When a neutral S-site vacancy (V_S) (site 1 of 3) in S3SeZr2 (P3m1) (pure-element reservoirs, 24-atom supercell) is calculated with PET-OMat-S (machine-learned potential) (remark: doubtful: it includes the strain energy of another functional's geometry), the formation energy E_f is 1.75 eV.